First-principles data

amorphous indium-gallium oxide (2:1 In:Ga), O atom (bonded to 2 In and 1 Ga; 2.48 Å from the defect) at an O vacancy holding two H (charge +2; as one H on metal and a hydroxyl; the missing O was bonded to 4 In; nearest metals In at 2.1 Å, In at 2.2 Å, In at 2.5 Å, In at 2.6 Å and Ga at 3.6 Å)
functional: r2SCAN
remark: not checked against measurements; a learned potential made the glass; without the cell's charged background, about 0.2 eV higher per unit of positive charge; with the core hole its sign may differ
initial-state chemical shift of the O 1s binding energy from its mean in the defect-free film: -0.17 eV
change in the atom's initial-state O 1s binding energy on introducing the defect: 0.09 eV

amorphous indium-gallium oxide (1:1 In:Ga), O atom (bonded to 3 Ga; 2.65 Å from the defect) at interstitial H (charge -1; as a hydroxyl; nearest metals Ga at 2.4 Å, In at 2.7 Å, In at 2.8 Å, Ga at 3.0 Å and Ga at 3.1 Å)
functional: r2SCAN
remark: not checked against measurements; a learned potential made the glass; it may ionize in a larger cell; metals trap two of the electrons, and in HSE06 such forms are almost never as stable as charge +1; without the cell's charged background, about 0.2 eV higher per unit of positive charge; with the core hole its sign may differ
initial-state chemical shift of the O 1s binding energy from its mean in the defect-free film: 0.12 eV
change in the atom's initial-state O 1s binding energy on introducing the defect: 0.00 eV

amorphous indium-gallium oxide (1:2 In:Ga), O atom (bonded to 3 Ga; 2.36 Å from the defect) at an O vacancy (charge 0; the missing O was bonded to 3 Ga; nearest metals Ga at 1.5 Å, Ga at 1.5 Å, Ga at 2.4 Å, Ga at 3.0 Å and Ga at 3.0 Å)
functional: r2SCAN
remark: not checked against measurements; a learned potential made the glass; with the core hole its sign may differ
initial-state chemical shift of the O 1s binding energy from its mean in the defect-free film: 0.59 eV
change in the atom's initial-state O 1s binding energy on introducing the defect: 0.36 eV

amorphous In-Ga-Zn-O (In:Ga:Zn = 3:1:1), O atom (bonded to 2 In and 1 Zn; 3.28 Å from the defect) at an O vacancy holding one H (charge +1; as H on metal; the missing O was bonded to 2 In and 2 Zn; nearest metals Zn at 1.9 Å, Zn at 1.9 Å, In at 2.1 Å, In at 2.5 Å and Zn at 3.7 Å)
functional: r2SCAN
remark: not checked against measurements; a learned potential made the glass; without the cell's charged background, about 0.2 eV higher per unit of positive charge; with the core hole its sign may differ
initial-state chemical shift of the O 1s binding energy from its mean in the defect-free film: -0.16 eV
change in the atom's initial-state O 1s binding energy on introducing the defect: -0.04 eV

amorphous In-Ga-Zn oxide (In:Ga:Zn = 1:4:1), O atom (bonded to 2 In and 1 Ga; 3.52 Å from the defect) at an O vacancy holding one H (charge -1; as H on metal; the missing O was bonded to 1 In and 2 Ga; nearest metals Ga at 1.8 Å, Ga at 2.0 Å, In at 2.5 Å, Zn at 3.3 Å and Ga at 3.4 Å)
functional: r2SCAN
remark: not checked against measurements; a learned potential made the glass; it may ionize in a larger cell; metals trap two of the electrons, and in HSE06 such forms are almost never as stable as charge +1; without the cell's charged background, about 0.2 eV higher per unit of positive charge; with the core hole its sign may differ
initial-state chemical shift of the O 1s binding energy from its mean in the defect-free film: 0.01 eV
change in the atom's initial-state O 1s binding energy on introducing the defect: -0.01 eV

amorphous In-Ga-Zn-O (In:Ga:Zn = 3:2:1), O atom (bonded to 2 In and 1 Zn; to 2 In, 1 Ga and 1 Zn without the defect; 3.72 Å from the defect) at an O vacancy (charge +2; the missing O was bonded to 2 In, 1 Ga and 1 Zn; nearest metals Ga at 2.0 Å, In at 2.1 Å, Zn at 2.2 Å, In at 2.2 Å and In at 3.4 Å)
functional: r2SCAN
remark: not checked against measurements; a learned potential made the glass; without the cell's charged background, about 0.2 eV higher per unit of positive charge; with the core hole its sign may differ
initial-state chemical shift of the O 1s binding energy from its mean in the defect-free film: -0.57 eV
change in the atom's initial-state O 1s binding energy on introducing the defect: -0.33 eV

amorphous Ga-Zn oxide (Ga:Zn = 1:1), O atom (bonded to 3 Ga; 2.76 Å from the defect) at an O vacancy (charge 0; the missing O was bonded to 1 Ga and 2 Zn; nearest metals Ga at 1.4 Å, Zn at 1.5 Å, Zn at 1.8 Å, Ga at 3.3 Å and Ga at 3.4 Å)
functional: r2SCAN
remark: not checked against measurements; a learned potential made the glass; with the core hole its sign may differ
initial-state chemical shift of the O 1s binding energy from its mean in the defect-free film: 0.12 eV
change in the atom's initial-state O 1s binding energy on introducing the defect: -0.09 eV

amorphous InGaZnO4 of low density (5.53 g/cm³), O atom (bonded to 2 In and 2 Zn; 3.96 Å from the defect) at two interstitial H from a split H2 (charge 0; as one H on metal and a hydroxyl; the metals nearest to either H are Zn at 1.6 Å, Ga at 2.4 Å, Zn at 2.5 Å, Ga at 2.6 Å and Zn at 2.7 Å)
functional: r2SCAN
remark: not checked against measurements; a learned potential made the glass; with the core hole its sign may differ
initial-state chemical shift of the O 1s binding energy from its mean in the defect-free film: -0.07 eV
change in the atom's initial-state O 1s binding energy on introducing the defect: 0.12 eV

amorphous In-Ga-Zn oxide (In:Ga:Zn = 2:1:3), O atom (neighbours Zn at 1.94 Å (which has 4 O), Zn at 2.00 Å (4 O), In at 2.14 Å (5 O), Zn at 2.18 Å (4 O); 2.32 Å from the defect) at an O vacancy holding two H (charge 0; as two H on metals; the missing O was bonded to 3 In and 1 Zn; nearest metals In at 2.0 Å, Zn at 2.3 Å, In at 2.5 Å, In at 2.5 Å and Zn at 2.6 Å)
functional: r2SCAN
remark: not checked against measurements; a learned potential made the glass; with the core hole its sign may differ
initial-state chemical shift of the O 1s binding energy from its mean in the defect-free film: -0.24 eV
change in the atom's initial-state O 1s binding energy on introducing the defect: 0.51 eV

amorphous In-Ga-Zn-O (In:Ga:Zn = 2:3:1), O atom (bonded to 2 Ga and 1 Zn; 3.37 Å from the defect) at interstitial H (charge -1; as a hydroxyl; nearest metals Ga at 2.3 Å, Zn at 2.5 Å, Zn at 2.8 Å, Ga at 2.9 Å and In at 2.9 Å)
functional: r2SCAN
remark: not checked against measurements; a learned potential made the glass; it may ionize in a larger cell; metals trap two of the electrons, and in HSE06 such forms are almost never as stable as charge +1; without the cell's charged background, about 0.2 eV higher per unit of positive charge; with the core hole its sign may differ
initial-state chemical shift of the O 1s binding energy from its mean in the defect-free film: -0.29 eV
change in the atom's initial-state O 1s binding energy on introducing the defect: -0.01 eV

amorphous In-Ga-Zn oxide (In:Ga:Zn = 1:3:2), O atom (bonded to 1 In, 1 Ga and 1 Zn; 3.53 Å from the defect) at an O vacancy holding one H (charge -1; as H on metal; the missing O was bonded to 2 Ga and 1 Zn; nearest metals Ga at 1.5 Å, Ga at 1.7 Å, Zn at 2.3 Å, Ga at 3.2 Å and Ga at 3.3 Å)
functional: r2SCAN
remark: not checked against measurements; a learned potential made the glass; metals trap two of the electrons, and in HSE06 such forms are almost never as stable as charge +1; without the cell's charged background, about 0.2 eV higher per unit of positive charge; with the core hole its sign may differ
initial-state chemical shift of the O 1s binding energy from its mean in the defect-free film: -0.77 eV
change in the atom's initial-state O 1s binding energy on introducing the defect: 0.05 eV

amorphous gallium-zinc oxide (1:5 Ga:Zn), O atom (bonded to 1 Ga and 3 Zn; 3.73 Å from the defect) at interstitial H (charge -1; as a hydroxyl; nearest metals Zn at 2.3 Å, Zn at 2.3 Å, Zn at 2.4 Å, Zn at 2.6 Å and Zn at 2.9 Å)
functional: r2SCAN
remark: not checked against measurements; a learned potential made the glass; it may ionize in a larger cell; metals trap two of the electrons, and in HSE06 such forms are almost never as stable as charge +1; includes a lasting rearrangement of the glass; without the cell's charged background, about 0.2 eV higher per unit of positive charge; with the core hole its sign may differ
initial-state chemical shift of the O 1s binding energy from its mean in the defect-free film: -0.21 eV
change in the atom's initial-state O 1s binding energy on introducing the defect: -0.08 eV